{"compound": "Al2ScYN4", "space_group": "R3m, No. 160", "system": "(11-20) surface plane, d_slab = 6.2 Å", "method": "HISS", "computed VBM–CBM gap [eV]": 2.92}
{"compound": "Sr2OTe", "space_group": "Cmcm, No. 63", "system": "(110) surface plane, d_slab = 8.1 Å", "method": "GGA-PBEsol", "computed VBM–CBM gap [eV]": 2.06}